Sr2CaAlGe2 in Ibam was studied in r²SCAN, where its electric field gradient Vzz at Sr equals -5.81 ×10²¹ V/m², its asymmetry parameter η of the Sr EFG tensor equals 0.20, its magnitude of the Sr quadrupole coupling constant equals 42.9 MHz, its position of the highest-frequency peak in the strontium NQR spectrum equals 7.12 MHz, its electric field gradient Vzz at Ca equals 1.94 ×10²¹ V/m² and its asymmetry parameter η of the Ca EFG tensor equals 0.71.